Compound & Symmetry & Case & Method & Remark & Substitution energy E_sub [eV] \\
\hline
MgLa2Ir4Si3 & C222 & Ru substituting for Ir (site 2 of 3), 1 in 12 & MACE-MPA-0 (machine-learned potential) & - & 0.36 \\
AgY4La & P4/mmm & point defect Cd_Ag, 1 out of 4 & HSE & - & -0.15 \\
Ga2Au3Pd3 & P-62m & point defect Zn_Pd, 1 out of 9 & r²SCAN+rVV10 & doubtful & 0.68 \\
Zr7As4 & P-1 & point defect Pb_As (site 4 of 4), 1 out of 16 & HSE & - & 2.71 \\